Simulation summary

## CaMgIn4O8 [Pm]
PBEsol+D3(BJ) results
remark: doubtful: it relaxed to a cell whose proportions differ from the given one's by over 8%
CBM effective mass: 0.27 m_0

## Na2 O5 Sn2 [C2/m]
MACE-MPA-0 (machine-learned potential) results
softest optical mode frequency at q = 0 (negative if unstable): -75.89 1/cm